DFT results

## a-In-Zn-O (cation ratio In:Zn = 1:2), Zn atom (with a share of the trapped electrons; neighbours O at 1.87, 2.04 and 2.07 Å; nearest metal Zn at 2.41 Å; 1.91 Å from the defect) at an O vacancy with one H 2.9 Å away (charge -1; as H on metal; the missing O was bonded to 1 In and 3 Zn; the metals nearest to the vacant site are Zn at 1.5 Å, Zn at 1.6 Å, Zn at 1.9 Å, In at 2.7 Å and In at 2.9 Å)
r2SCAN results
remark: a learned potential made the glass; metals trap two of the electrons, and in HSE06 such forms are almost never as stable as charge +1
change in atomic-sphere s occupancy Δns (same atom, with the defect minus without): 0.07

## Cl segregant at the Σ11 (113)[1-10] STGB in fcc Au, most open Au substitutional site, solute coverage 1/0.71 nm⁻²
r2SCAN results
remark: this method missed its lab check
E_seg vs. substitutional solute in bulk Au (E_seg < 0: segregation favored): -0.22 eV

## the reaction MoI4* + SiCl3* → MoI3* + SiCl3I* on Mo/Si-terminated tetragonal MoSi2(110)
harmonic transition-state theory on RPBE//rev-vdW-DF2 results
log10 of the forward rate constant in s⁻¹ at 200 °C, per site at unit coverages: 2.3
log10 of the forward rate constant in s⁻¹ at 300 °C, per site at unit coverages: 4.1
log10 of the forward rate constant in s⁻¹ at 400 °C, per site at unit coverages: 5.4
log10 of the reverse reaction rate per site in s⁻¹ at unit coverages and 300 °C: 9.3

## bixbyite indium oxide (space group Ia-3), point defect As_{O}, charge state +3, off-site As (interstitial–vacancy-like), free-carrier scattering neglected, defect concentration 1×10²⁰ cm⁻³
r2SCAN + T-matrix and Boltzmann transport results
remark: this method missed its lab check on dopants that give free carriers; the defect's scattering is probably a little low
LTC at 300 K with the defect modelled solely by changes in interatomic force constants: 7.78 W/(m·K)

## bilayer of H-WSTe (Te-W-S from the bottom) on H-WSTe (S-W-Te from the bottom) in AbA AbA stacking, stacking listed bottom to top, anions in uppercase
HSE06-D3(BJ) on r2SCAN+rVV10 geometries results
remark: not checked against measurements; sensitive to the layer spacing, which this method didn't relax
E − E(AbA BcB): 142.64 meV per unit cell

## first transition state in the aqueous cleavage of the Ti-O bond of TiF3-OSi(OH)3 (a cluster model of a silicate of Ti) by HCl, 3 further explicit waters, etchant at 1 mol/L, its parts already together, a path on which the metal first binds the new group; at this point: Ti-Cl forms
ωB97M-V/SMD//B3LYP-D4 results
WBI(Ti–O_leaving): 0.93
IAO charge on the central Ti atom: 1.64 e
leaving O atom charge (IAO): -0.88 e
Wiberg bond index (WBI) for the incipient Ti–Cl bond: 0.07

## H/Si(111) at 1 ML coverage (one H atop each surface Si), band of the symmetric Si-C stretch of CH3 bonded to Si (mixed with the bend of SiH bonded to three Si; one mode per cell) at the reacting site after the step Si-H* + SiMe3(NMe2) → Si-SiMe3* + HNMe2, 1.2 nm² supercell
r2SCAN+rVV10 results
remark: the product may have lower forms
mean bond length ⟨r⟩ of the stretching bonds: 1.872 angstrom
Cartesian force constant of the bonded pair projected onto the bond axis: 14.1 eV/Å²
band composition (share of the assigned motion): 46 %

## midway stacking between AbC AbC and AbC BcA of parallel CdCl₂ on SnSe₂, stacking sequence read from the bottom up, capital letters denote anions, lattice-matched by strain
HSE06-D3(BJ) on r2SCAN+rVV10 geometries results
remark: not checked against measurements
potential step (top vacuum minus bottom vacuum): 55.8 mV

## amorphous In-Ga-Zn oxide (In:Ga:Zn = 1:3:2), O atom (bonded to 2 In, 1 Ga and 1 Zn; to 2 In and 1 Ga without the defect; 3.21 Å from the defect) at interstitial H (charge +1; as a hydroxyl; nearest metals Ga at 2.4 Å, Ga at 2.5 Å, Ga at 2.5 Å, Zn at 2.6 Å and In at 3.1 Å)
LAK on r2SCAN geometries results
remark: such values missed their lab check; a learned potential made the glass
¹⁷O NMR quadrupolar coupling parameter C_Q: 3.25 MHz

## copper (space group Fm-3m), Co solute atom at the (111) surface, stepped (557) surface, no reconstruction, close-packed A steps separated by 12.4 Å terraces, one step-edge Cu replaced by Co every 7.6 Å along the edge
PBEsol results
remark: converged only to about 0.04 eV
work function change relative to the clean surface: 0.06 eV

## cobalt (space group Fm-3m), [010] step on the (100) surface, obtained from the unreconstructed stepped (501) surface with single-layer steps and 8.7 Å terraces
PBEsol results
remark: such dipoles came out smaller than the few measured ones
dipole moment per step-edge period μ_step (positive for a work function decrease): 0.181 D

## TaB2 (space group P6/mmm), Be migration by the vacancy mechanism, on Ta's site, paired with a vacancy of Ta
optB86b-vdW on r2SCAN geometries results
remark: not checked against measurements; activation energies built on it missed their lab check
migration barrier within the (001) plane: 5.20 eV
highest transition-state energy among the impurity hops, referenced to the ground-state impurity–vacancy complex: 5.20 eV

## amorphous HfO₂/amorphous In₂O₃ heterostructure, O atom (bonded to 1 H at 0.97 Å and 2 In at 2.10 to 2.22 Å; bonded to the added H; 3.0 Å into the amorphous In2O3 from the interface) at Al on In's site with added H (charge +1; 3.5 Å into the amorphous In2O3 from the interface) in a stack
r2SCAN ΔSCF on HSE06 geometries results
remark: atoms' shifts narrowly missed their lab check; one small model of the interface; includes a wider rearrangement of the stack
ΔBE(O 1s) vs. the interior mean of defect-free amorphous In₂O₃: 1.35 eV

## tetragonal (P42/nmc) Hf0.5Zr0.5O2 with Sc on 6.25% of the cation sites and Cl on 3.12% of the anion sites, stress-free, one quasi-random Hf15Zr15Sc2O62Cl2 cell
LDA results
remark: the same calculation in r2SCAN+rVV10 missed its lab check; the tetragonal cell is distorted, and is tetragonal only on average
ΔE vs. Pca2_1: 35.9 meV per formula unit

## ferroelectric orthorhombic hafnium oxide, Si_{Hf}-Hᵢ pair, charge 0, spin 1/2, about C1 symmetry, nucleus: O with 1 Si at 1.66 Å and 2 Hf at 2.10 to 2.26 Å, 1.66 Å from the atom with the most spin
r2SCAN on HSE06 geometries results
remark: this charge is never the stable one; the electron may be partly the host's own; the sign means little, as η is near 1
¹⁷O quadrupolar coupling constant CQ: -3.39 MHz

## elementary step SiH₃N(C(CH₃)(NCH(CH₃)₂))(CH(CH₃)₂)(ads) → iPr-amd(ads) + SiH₃(ads) on NiSi(010) with Ni/Si termination, indexed with axes b < a < c, iPr-amd: N,N'-diisopropylacetamidinate
r2SCAN+rVV10//rev-vdW-DF2 results
remark: the same calculation in rev-vdW-DF2 missed its lab check; the surface itself rearranges; the barrier may be too low, as DFT didn't follow the whole path
transition-state energy relative to the gas-phase reactant: -1.65 eV